Computed values

Task: estimate the r2SCAN+D3 result for melt-quenched amorphous Ge18Sb9Te59.9Se13.1 (remark: a learned potential made the glass).
Answer: formation energy 0.00448 eV/atom

Q: What does r2SCAN+D3 give for melt-quenched amorphous Ge25Te41.2Se33.8 (remark: a learned potential made the glass)?
A: The formation energy is -0.0468 eV/atom.

Q: What does DFT-r2SCAN give for melt-quenched amorphous Al0.61Si0.39O1.385N0.207 (remark: a learned potential made the glass)?
A: The formation energy is -2.746 eV/atom.

Q: What does DFT-r2SCAN give for melt-quenched amorphous 38.3Al2O3–58.2SiO2–3.5Sc2O3 (mol%) (remark: a learned potential made the glass)?
A: The formation energy is -3.034 eV/atom.

Q: What does r2SCAN+D3 give for melt-quenched amorphous As17Ga6Se64.7S12.3 (remark: a learned potential made the glass)?
A: The formation energy is -0.0564 eV/atom.

Q: What does r2SCAN+D3 give for amorphous Ge23Te69.3Se7.7 (remark: a learned potential made the glass)?
A: The formation energy is 0.0503 eV/atom.

Q: What does r2SCAN+D3 give for amorphous As27Sb23Ge8Te34.4Se7.6 (remark: a learned potential made the glass)?
A: The formation energy is 0.0347 eV/atom.

Q: What does r2SCAN+D3 give for melt-quenched amorphous Ge40Sb17Se43 (remark: a learned potential made the glass)?
A: The formation energy is -0.0711 eV/atom.

Q: What does DFT-r2SCAN give for amorphous Al55La31Si14 oxide (remark: a learned potential made the glass)?
A: The formation energy is -3.318 eV/atom.

Q: What does DFT-r2SCAN give for melt-quenched amorphous 64.5MgO–29Al2O3–6.5SiO2 (mol%) (remark: a learned potential made the glass)?
A: The formation energy is -2.967 eV/atom.

Q: What does r2SCAN+D3 give for melt-quenched amorphous Ge32Ga5Te63 (remark: a learned potential made the glass)?
A: The formation energy is 0.00534 eV/atom.

Q: What does r2SCAN+D3 give for melt-quenched amorphous Si17Ga6Te77 (remark: a learned potential made the glass)?
A: The formation energy is 0.000156 eV/atom.

Q: What does DFT-r2SCAN give for melt-quenched amorphous 90.7SiO2–9.3Al2O3 (mol%) (remark: a learned potential made the glass)?
A: The formation energy is -2.934 eV/atom.

Q: What does r2SCAN+D3 give for melt-quenched amorphous As24Sb23Si11.5S35.7Te5.8 (remark: a learned potential made the glass)?
A: The formation energy is -0.199 eV/atom.

Task: estimate the r2SCAN+D3 result for melt-quenched amorphous As28Si13Te52.5Se6.5 (remark: a learned potential made the glass).
Answer: formation energy 0.0366 eV/atom

Task: estimate the r2SCAN+D3 result for amorphous Sb25Ge14S34.2Se26.8 (remark: a learned potential made the glass).
Answer: formation energy -0.222 eV/atom

Task: estimate the DFT-r2SCAN result for amorphous Al50Si38La12 oxynitride with 35% N (remark: a learned potential made the glass).
Answer: formation energy -2.43 eV/atom

Task: estimate the r2SCAN+D3 result for amorphous As26Sb23Ge10Te21.3Se19.7 (remark: a learned potential made the glass).
Answer: formation energy -0.00380 eV/atom

Q: What does r2SCAN+D3 give for amorphous As24Ge11.5Ga9Se55.5 (remark: a learned potential made the glass)?
A: The formation energy is -0.196 eV/atom.

Q: What does r2SCAN+D3 give for melt-quenched amorphous As22Ge15Se63 (remark: a learned potential made the glass)?
A: The formation energy is -0.108 eV/atom.

Q: What does DFT-r2SCAN give for melt-quenched amorphous 34.2Al2O3–65.8SiO2 (mol%) (remark: a learned potential made the glass)?
A: The formation energy is -3.004 eV/atom.

Q: What does DFT-r2SCAN give for melt-quenched amorphous 85.7SiO2–14.3La2O3 (mol%) (remark: a learned potential made the glass)?
A: The formation energy is -3.108 eV/atom.

Q: What does DFT-r2SCAN give for melt-quenched amorphous 41La2O3–23Al2O3–36.1SiO2 (mol%) (remark: a learned potential made the glass)?
A: The formation energy is -3.405 eV/atom.

Task: estimate the r2SCAN+D3 result for amorphous Sb18Si15Te67 (remark: a learned potential made the glass).
Answer: formation energy 0.0127 eV/atom

Q: What does DFT-r2SCAN give for amorphous Si69Mg19Ta12 oxynitride with 20% N (remark: a learned potential made the glass)?
A: The formation energy is -2.481 eV/atom.

Q: What does r2SCAN+D3 give for melt-quenched amorphous Ge9Si9S46.7Te35.3 (remark: a learned potential made the glass)?
A: The formation energy is -0.188 eV/atom.

Task: estimate the r2SCAN+D3 result for melt-quenched amorphous As40Te60 (remark: a learned potential made the glass).
Answer: formation energy 0.112 eV/atom

Q: What does DFT-r2SCAN give for amorphous Si57Al26Sr17 oxide (remark: a learned potential made the glass)?
A: The formation energy is -3.061 eV/atom.

Q: What does DFT-r2SCAN give for amorphous Si36Sc28Al26Ti10 oxide (remark: a learned potential made the glass)?
A: The formation energy is -3.192 eV/atom.

Q: What does r2SCAN+D3 give for melt-quenched amorphous Ge18Si15As11Se56 (remark: a learned potential made the glass)?
A: The formation energy is -0.221 eV/atom.

Q: What does DFT-r2SCAN give for amorphous Si85La15 oxide (remark: a learned potential made the glass)?
A: The formation energy is -3.034 eV/atom.

Q: What does r2SCAN+D3 give for melt-quenched amorphous Ge32Sb21Te47 (remark: a learned potential made the glass)?
A: The formation energy is 0.0475 eV/atom.